transition-state theory on rev-vdW-DF2//r2SCAN+rVV10 (no better than guessing on published processes) predicts that the initial uptake of (benzene)(1,3-cyclohexadiene)ruthenium after the inhibitor (dimethylamino)trimethylsilane (100 Pa; a layer with a one-molecule gap in each cell wherever it stays, which leaves SiOCH with none) on adsorbate-free Ru(0001) against model SiOCH (methylated a-SiO2, 2.8 Si-bound CH3 and 1.4 OH per square nanometre) (p_precursor = 10 Pa) (remark: this method missed its lab check on sticking probabilities; first steps on ideal surfaces, not a film's selectivity; one patch of a glass that a learned potential made; the limits are for a further step that takes 1 s or no time; the slab may have a lower form; this approach missed its lab check on selectivity; uptake on Ru(0001) may be too high; uptake on SiOCH may be too low) has a lower limit of the common logarithm of the Ru(0001)-to-SiOCH uptake-rate ratio at 150 °C of 11.1, a lower limit of the common logarithm of the Ru(0001)-to-SiOCH uptake-rate ratio at 250 °C of 10.2, a lower limit of the common logarithm of the Ru(0001)-to-SiOCH uptake-rate ratio at 350 °C of 9.6, an upper estimate of log10 of the uptake rate on Ru(0001) relative to SiOCH at 150 °C of 14.4, an upper estimate of log10 of the uptake rate on Ru(0001) relative to SiOCH at 250 °C of 15.4 and an upper estimate of log10 of the uptake rate on Ru(0001) relative to SiOCH at 350 °C of 16.1.